## an O vacancy in amorphous InGaZnO4 (cooled at 3 K/ps), 168-atom sample no. 4
r2SCAN meta-GGA results
remark: a learned potential made the glass; not checked against measurements
migration energy for long-range transport measured from the global-minimum site, charge state +2: 2.24 eV